Simulation summary

r²SCAN run on VCrGaC in P-3m1 finished: N(E) within ~0.4 eV of EF = 0.644 states/eV per atom
r²SCAN run on GeScBiS2Te2 in Imm2, 3 + 3 superlattice finished: average distance from Bi to its 6 nearest neighbors = 2.970 Å
MACE-MPA-0 (machine-learned potential) run on Ga4AsPSb2 in C2/m, 1 + 1 superlattice finished: Hill shear modulus = 24.32 GPa, Hill-averaged Young's modulus = 63.37 GPa, Voigt-Reuss-Hill Poisson ratio ν_VRH = 0.303, longitudinal wave velocity of the polycrystalline aggregate = 3.711 km/s, polycrystalline transverse sound velocity = 1.972 km/s, Debye temperature from elastic constants = 238.3 K
HSE12 run on Sc3Bi2Te in P-3m1 finished: V/N = 26 Å3/atom
GGA-PBEsol run on Sr3MgSe2S2 in P4mm, 4 + 4 superlattice finished: theoretical VBM–CBM gap = 1.9 eV
r²SCAN run on Ta5VAu2 in P-4m2 finished: net magnetization = 0.3 μ_B/atom
HSE06+D3 run on GaSe, sheet, two layers, parallel, Se over a deeper Se finished: theoretical VBM–CBM gap = 2.3 eV
r²SCAN run on Ti2Co2SiGe in Pmc21, 4 + 4 superlattice finished: V/N = 13 Å3/atom